Q: What does HSE give for Na3GaI4 (space group I4/mmm)?
A: The unit cell dimension a is 6.539 angstrom, the c-axis length is 13.08 angstrom, the density is 3.839 g/cm³, the mean nearest-neighbour distance is 3.248 angstrom and the shortest interatomic distance d<sub>min</sub> is 3.212 angstrom.